Simulation summary

Hf3NbO8 (Cmmm), +2% uniaxial strain along [001], other dimensions held by DFT (r2SCAN) → energy relative to the unstrained cell 5.262 meV/atom, uniaxial stress, positive in tension 7.884 GPa
Cd2Hg2Te3S (No. 1), under uniaxial strain of -1% in the [001] direction by mBEEF → energy relative to the unstrained cell 0.303 meV/atom, uniaxial stress, positive in tension -0.258 GPa
zinc blende Si0.5Ge0.5, under uniaxial strain of -3.6% in the [001] direction by Tersoff (force field) → energy relative to the unstrained cell 9.297 meV/atom, uniaxial stress, positive in tension -3.775 GPa
87R-SiC, under uniaxial strain of +1.5% in the [1-100] direction by Tersoff (force field) → energy relative to the unstrained cell 3.225 meV/atom, uniaxial stress, positive in tension 6.650 GPa
tetrabasic lead sulfate (Pb5SO8), +2% (001) biaxial strain, out-of-plane dimension fixed by DFT-PBEsol → energy relative to the unstrained cell 2.887 meV/atom, mean in-plane stress, positive in tension 1.193 GPa
Li7TaO6 (No. 146), (10-10) biaxial strain, ε = -0.5% by PET-MAD-S 1.6+D3(BJ) (machine-learned potential) → energy relative to the unstrained cell 0.259 meV/atom, mean in-plane stress, positive in tension -1.005 GPa
Nb2NiAl3 (P63/mmc), -2.4% biaxial strain in the (10-10) plane by MACE-MPA-0 (machine-learned potential) → energy relative to the unstrained cell 19.70 meV/atom, mean in-plane stress, positive in tension -9.184 GPa
ordered Sn0.5Ge0.5Se (No. 166), under uniaxial strain of +1% in the [11-20] direction by DFT (r2SCAN) → energy relative to the unstrained cell 0.530 meV/atom, uniaxial stress, positive in tension 0.746 GPa
Ta3WAl12 (No. 71), (001) biaxial strain, ε = +3% by SevenNet-l3i5 (machine-learned potential) → energy relative to the unstrained cell 18.47 meV/atom, mean in-plane stress, positive in tension 6.145 GPa
TiSi2-type RuAl2, (001) biaxial strain, ε = -2% by DFT (r2SCAN) → energy relative to the unstrained cell 14.30 meV/atom, mean in-plane stress, positive in tension -8.727 GPa
C11b Ti2Pd, under +0.75% shear between [100] and [001] by EAM (force field) → energy relative to the unstrained cell 0.240 meV/atom, shear stress 0.595 GPa
IrRh5Al8 (No. 10), +1.5% (001) biaxial strain, out-of-plane dimension fixed by DFT (r2SCAN) (remark: doubtful) → energy relative to the unstrained cell 7.901 meV/atom
ordered PbSe0.5S0.5 (No. 123), +1.5% (001) biaxial strain, out-of-plane dimension fixed by MACE-MPA-0 (machine-learned potential) → energy relative to the unstrained cell 4.557 meV/atom, mean in-plane stress, positive in tension 1.617 GPa
Ca2SrAl2As4 (No. 12), under +6.75% shear between [001] and [010] by PET-MAD-S 1.6 (machine-learned potential) → energy relative to the unstrained cell 5.197 meV/atom, shear stress 0.723 GPa
skutterudite LaOs4As12, under uniaxial strain of -1.6% in the [111] direction by PET-OMat-S (machine-learned potential) → energy relative to the unstrained cell 2.931 meV/atom, uniaxial stress, positive in tension -3.176 GPa
Ca3ScAu4 (No. 123), (001) biaxial strain, ε = -3% by PET-MAD-S 1.6 (machine-learned potential) → energy relative to the unstrained cell 12.47 meV/atom, mean in-plane stress, positive in tension -2.967 GPa